Calculated properties

Ta_4 on clean α-Al$_{2}$O$_{3}$(0001), before reaction with the surface | DFT-PBEsol (remark: the same calculation in r2SCAN+rVV10 missed its lab check; the flat form isn't level) | energy of the heaped or upright form less the flat-lying form: 0.61 eV
cluster of 6 iridium atoms on a silanized, (101)-oriented α-cristobalite SiO$_{2}$ substrate with 2.4 trimethylsilyloxy and 2.4 OH groups per square nanometre, before reaction with the surface | r2SCAN+rVV10 (remark: this method missed its lab check; may include a change of the surface itself; an atom lies within the surface; rests on an intact structure that is metastable against reacting with the surface; the program warned about an electronic state; the flat form isn't level) | energy of the heaped or upright form less the flat-lying form: -1.17 eV
Cu_6 cluster on TiN(111) with O at 100% of the next-layer N sites, before reaction with the surface | DFT-PBEsol (remark: the same calculation in r2SCAN+rVV10 missed its lab check; an idealized termination; the flat form isn't level) | energy of the heaped or upright form less the flat-lying form: -1.09 eV
a 3-atom Cu cluster on monolayer MoS2, unreacted with the surface | r2SCAN+rVV10 (remark: this method missed its lab check) | energy of the heaped or upright form less the flat-lying form: -0.19 eV
Cu_5 cluster adsorbed on Ru(0001), before reaction with the surface | r2SCAN+rVV10 (remark: this method missed its lab check) | energy of the heaped or upright form less the flat-lying form: 1.05 eV
Sb_4/CH$_{3}$–Si(111) (one CH$_{3}$ on each top-layer Si atom), before reaction with the surface | rev-vdW-DF2 (remark: the same calculation in r2SCAN+rVV10 missed its lab check) | energy of the heaped or upright form less the flat-lying form: -1.76 eV